At the rev-vdW-DF2 level, Al(CH3CH(CH2)CH3)Br* → Al(CH3CH(CH2)CH3)* + Br* on the Al/Sc-terminated Al3Sc(111) surface shows a Al-Br distance in the transition state (breaking bond) of 3.26 Å, a magnitude of the transition state's imaginary frequency (rigid slab) of 34 cm-1 and a zero-point correction to the forward barrier of -0.01 eV.